First-principles data

## CsLuUS5 (Cmcm, No. 63)
r2SCAN+rVV10 results
mean Bader charge (Cs): 0.82 e
mean Bader charge (Lu): 1.98 e
mean Bader charge (U): 2.10 e
mean Bader charge (S): -0.98 e

## Ba2Mg4ZnIn3 (P-4m2, No. 115)
DFT (r2SCAN) results
mean Bader charge (Ba): 1.21 e
mean Bader charge (Mg): 1.25 e
mean Bader charge (Zn): -1.15 e
mean Bader charge (In): -2.09 e

## MnSn4Se5 (I4)
r2SCAN+rVV10 results
mean Bader charge (Mn): 1.15 e
mean Bader charge (Sn): 0.92 e
mean Bader charge (Se): -0.97 e

## Sr2GaAsSe5 (Cmc21, No. 36)
r2SCAN+rVV10 results
mean Bader charge (Sr): 1.52 e
mean Bader charge (Ga): 1.05 e
mean Bader charge (As): 0.67 e
mean Bader charge (Se): -0.95 e

## AgRhAsO6 (P-31c, No. 163)
DFT (r2SCAN) results
mean Bader charge (Ag): 1.17 e
mean Bader charge (Rh): 1.79 e
mean Bader charge (As): 2.81 e
mean Bader charge (O): -0.96 e

## Nb3AuGa2 (Cmmm)
DFT (r2SCAN) results
mean Bader charge (Nb): 0.73 e
mean Bader charge (Au): -1.41 e
mean Bader charge (Ga): -0.39 e

## BaMoF7 (P21/c, No. 14)
r2SCAN+U results
mean Bader charge (Ba): 1.75 e
mean Bader charge (Mo): 3.00 e
mean Bader charge (F): -0.68 e

## Mg3Pd2Ga4 (C2/m, No. 12)
DFT (r2SCAN) results
mean Bader charge (Mg): 1.57 e
mean Bader charge (Pd): -1.52 e
mean Bader charge (Ga): -0.42 e

## C13H17NO4 (P-1)
r2SCAN+rVV10 results
mean Bader charge (C): 0.34 e
mean Bader charge (H): 0.10 e
mean Bader charge (O): -1.23 e
mean Bader charge (N): -1.28 e

## Ca2Au5Sn (I4mm, No. 107)
DFT (r2SCAN) results
mean Bader charge (Ca): 1.47 e
mean Bader charge (Au): -0.69 e
mean Bader charge (Sn): 0.54 e

## Li3NpSb2Se6 (C2/m, No. 12)
DFT (r2SCAN) results
mean Bader charge (Li): 0.91 e
mean Bader charge (Np): 1.79 e
mean Bader charge (Sb): 1.05 e
mean Bader charge (Se): -1.10 e

## MgRh (C2/m, No. 12)
DFT (r2SCAN) results
mean Bader charge (Mg): 1.56 e
mean Bader charge (Rh): -1.56 e

## MgCoBr4 (C2/m)
r2SCAN+U+rVV10 results
mean Bader charge (Mg): 1.71 e
mean Bader charge (Co): 1.14 e
mean Bader charge (Br): -0.71 e

## TlNpTiCl6 (P-31c, No. 163)
r2SCAN+U results
mean Bader charge (Tl): 0.80 e
mean Bader charge (Np): 2.11 e
mean Bader charge (Ti): 1.55 e
mean Bader charge (Cl): -0.74 e

## ZnNi2O4 (Cm)
r2SCAN+U results
mean Bader charge (Zn): 1.36 e
mean Bader charge (Ni): 1.45 e
mean Bader charge (O): -1.07 e

## TaCr3Al2C2 (P3m1, No. 156)
DFT (r2SCAN) results
mean Bader charge (Ta): 0.91 e
mean Bader charge (Cr): 0.65 e
mean Bader charge (Al): 0.19 e
mean Bader charge (C): -1.62 e

## Ac4RhPtBr2 (P2/m, No. 10)
r2SCAN+rVV10 results
mean Bader charge (Ac): 1.56 e
mean Bader charge (Rh): -2.17 e
mean Bader charge (Pt): -2.29 e
mean Bader charge (Br): -0.89 e

## NiAu6Zn2 (C2/m, No. 12)
DFT (r2SCAN) results
mean Bader charge (Ni): 0.25 e
mean Bader charge (Au): -0.27 e
mean Bader charge (Zn): 0.69 e

## Ti2FeAl2 (I41/amd)
DFT (r2SCAN) results
mean Bader charge (Ti): 1.14 e
mean Bader charge (Fe): -2.78 e
mean Bader charge (Al): 0.25 e

## Sc3Zr (P-6m2, No. 187)
DFT (r2SCAN) results
mean Bader charge (Sc): 0.49 e
mean Bader charge (Zr): -1.27 e

## KSr2LaTe4 (P2/m, No. 10)
r2SCAN+rVV10 results
mean Bader charge (K): 0.77 e
mean Bader charge (Sr): 1.48 e
mean Bader charge (La): 1.78 e
mean Bader charge (Te): -1.38 e

## C15HClF10N2O2 (Cmc21, No. 36)
r2SCAN+rVV10 results
mean Bader charge (C): 0.77 e
mean Bader charge (H): 0.17 e
mean Bader charge (O): -1.18 e
mean Bader charge (N): -1.28 e
mean Bader charge (Cl): -0.22 e
mean Bader charge (F): -0.66 e

## Cr2MnZn (P4mm, No. 99)
DFT (r2SCAN) results
mean Bader charge (Cr): 0.18 e
mean Bader charge (Mn): 0.15 e
mean Bader charge (Zn): -0.51 e

## Cu4Ag (P4/nmm, No. 129)
DFT (r2SCAN) results
mean Bader charge (Cu): 0.01 e
mean Bader charge (Ag): -0.05 e